Task: estimate the DFT (PBEsol) result for Cu2 Ni1 Ru2 (Immm).
Answer: average volume per atom 12 Å³/atom

Task: estimate the DFT (PBE) result for Na6O2BrI (P4/mmm) (+1% biaxial strain in the (100) plane).
Answer: average volume per atom 21 Å³/atom

Task: estimate the SevenNet-0 (machine-learned potential) result for Hf1 Se6 Sn1 Zr1 (P3m1).
Answer: average volume per atom 25 Å³/atom

Q: What does DFT (r2SCAN) give for Ca1 O6 Sr1 Zr2 (P4/mmm)?
A: The average volume per atom is 14 Å³/atom.

Task: estimate the DFT (PBEsol) result for ordered Zr0.5Ti0.5O2 (Cm) (+3% (001) biaxial strain).
Answer: average volume per atom 14 Å³/atom

Q: What does GFN1-xTB (tight binding) give for Al2 As2 Ga1 P1 (Cm)?
A: The average volume per atom is 22 Å³/atom.

Q: What does PET-OMAD-S (machine-learned potential) give for Cd2SeTe (R-3m)?
A: The average volume per atom is 25 Å³/atom.

Task: estimate the CHGNet 0.3.0+D3(BJ) (machine-learned potential) result for Li1 N1 O3 (R-3c).
Answer: average volume per atom 10 Å³/atom